Computed values

When Na on C's site in 3C-SiC (space group F-43m) (charge +2, 1 unpaired electron, Na relaxed off the site, no free-carrier scattering, 1e20 defects/cm³, 300 K, relaxation-time approximation) is calculated with HSE06 (partly with r2SCAN force constants) + T-matrix and Boltzmann transport (remark: the same calculation in r2SCAN missed its lab check on dopants that give free carriers; the defect's scattering is probably a little low; leaves out scattering by the defect's spin or reorientation; from a small supercell, whose images affect the defect strongly; rough, as an atom is too loosely held to be harmonic), the ν at 50% cumulative κL is 2.2 THz and the phonon mean free path at 50% cumulative thermal conductivity is 1100 nm.